Calculated properties

- CuPt-ordered AsGa$_2$P: DFT-LDA volume 20.9 Å³/atom